Simulation summary

- amorphous WO3 slab with a surface OH density of 4.1 per nm², modeling the native oxide on tungsten, reaction O-H* + HfCl4 → O-HfCl3* + HCl at a full inhibitor layer of acetic acid (bound by AcOH + OH* → C2H3O2* + H2O; 3.4 per nm²), A = 1.46 nm², P = 10 Pa: transition-state theory on rev-vdW-DF2//r2SCAN+rVV10 (remark: not checked against measurements; from a constrained structure, not a true saddle; one patch of a glass that a learned potential made; with estimated vibrations) Arrhenius activation energy of the reaction from the adsorbed state at 250 °C 1.58 eV, log10 of the first-order rate constant for reaction of the adsorbed species, in s⁻¹, at 250 °C -1.6, log10 kr (reverse reaction, kr in s⁻¹) at 250 °C 3.5, decadic logarithm of the reaction probability per incident molecule at 250 °C -9.4